{"formula": "tetragonal Al3BN2P2", "sg": "P-4m2", "case": "biaxially strained by +0.8% in the (001) plane", "xc": "r2SCAN", "energy relative to the unstrained cell [meV/atom]": 1.228, "mean in-plane stress, positive in tension [GPa]": 1.892}
{"formula": "cubic Na3Sb", "case": "under uniaxial strain of +1% in the [001] direction", "xc": "MACE-MPA-0 (machine-learned potential)", "energy relative to the unstrained cell [meV/atom]": 0.036, "uniaxial stress, positive in tension [GPa]": 0.045}
{"formula": "c-BP", "case": "under uniaxial strain of +1% in the [110] direction", "xc": "PET-MAD-S 1.6 (machine-learned potential)", "energy relative to the unstrained cell [meV/atom]": 1.388, "uniaxial stress, positive in tension [GPa]": 3.697}
{"formula": "chalcostibite CuSbS2", "case": "under uniaxial strain of -0.8% in the [010] direction", "xc": "PBEsol", "energy relative to the unstrained cell [meV/atom]": 0.343, "uniaxial stress, positive in tension [GPa]": -0.687}